Computed values

F-43m CuBr(100) on C2/m Al2O3(100) | r2SCAN+rVV10 with HSE06 band edges | VBM of CuBr relative to Al2O3 2.64 eV | CBM of CuBr relative to Al2O3 -1.81 eV
SrF2 (110)/Nb2O5 (001) interface | r2SCAN+rVV10 with HSE06 band edges | VBM of SrF2 relative to Nb2O5 -0.859 eV | CBM of SrF2 relative to Nb2O5 4.10 eV
SrSb2O6 (11-20)/ZnSiO3 (100) interface | r2SCAN+rVV10 with HSE06 band edges | VBM of SrSb2O6 relative to ZnSiO3 -0.878 eV | CBM of SrSb2O6 relative to ZnSiO3 -1.57 eV
MoSe2 (0001)/BaWO4 (101) interface, fit 2 | r2SCAN+rVV10 with HSE06 band edges | VBM of MoSe2 relative to BaWO4 1.53 eV | CBM of MoSe2 relative to BaWO4 -3.28 eV
R-3c LaAlO3(0001) on P63/mmc WS2(0001) | r2SCAN+rVV10 with HSE06 band edges | VBM of LaAlO3 relative to WS2 -1.86 eV | CBM of LaAlO3 relative to WS2 1.88 eV
CdO (100)/RbLaO2 (10-14) interface | r2SCAN+rVV10 with HSE06 band edges | VBM of CdO relative to RbLaO2 0.0269 eV | CBM of CdO relative to RbLaO2 -3.84 eV
AgI (100)/Te2SO7 (010) interface | r2SCAN+rVV10 with HSE06 band edges | VBM of AgI relative to Te2SO7 2.89 eV | CBM of AgI relative to Te2SO7 0.336 eV
AgBr (100)/SiB3 (010) interface | r2SCAN+rVV10 with HSE06 band edges | VBM of AgBr relative to SiB3 -0.151 eV | CBM of AgBr relative to SiB3 -0.396 eV
NaCl (100)/LaN (100) interface | r2SCAN+rVV10 with HSE06 band edges | VBM of NaCl relative to LaN -3.70 eV | CBM of NaCl relative to LaN 2.35 eV
Sr3V2O8 (01-12)/Si (100) interface, fit 2 | r2SCAN+rVV10 with HSE06 band edges | VBM of Sr3V2O8 relative to Si -4.07 eV | CBM of Sr3V2O8 relative to Si 0.0443 eV
Cu3VSe4 (100)/CaGeN2 (001) interface | r2SCAN+rVV10 with HSE06 band edges | VBM of Cu3VSe4 relative to CaGeN2 0.393 eV | CBM of Cu3VSe4 relative to CaGeN2 -1.92 eV
NaCl (100)/In4Se3 (100) interface | r2SCAN+rVV10 with HSE06 band edges | VBM of NaCl relative to In4Se3 -3.55 eV | CBM of NaCl relative to In4Se3 2.51 eV
R-3m Bi2Se3(0001) on P63mc InN(0001)A | r2SCAN+rVV10 with HSE06 band edges | VBM of Bi2Se3 relative to InN 0.938 eV | CBM of Bi2Se3 relative to InN 0.475 eV
Fm-3m NaBr(100) on P63/mmc WSe2(0001) | r2SCAN+rVV10 with HSE06 band edges | VBM of NaBr relative to WSe2 -1.76 eV | CBM of NaBr relative to WSe2 2.16 eV
KF (100)/NdBO3 (100) interface | r2SCAN+rVV10 with HSE06 band edges (remark: 4f levels left out) | VBM of KF relative to NdBO3 -2.73 eV | CBM of KF relative to NdBO3 -0.756 eV
Fm-3m BaO(100) on Ibam Na3AgO2(001) | r2SCAN+rVV10 with HSE06 band edges | VBM of BaO relative to Na3AgO2 -0.405 eV | CBM of BaO relative to Na3AgO2 0.527 eV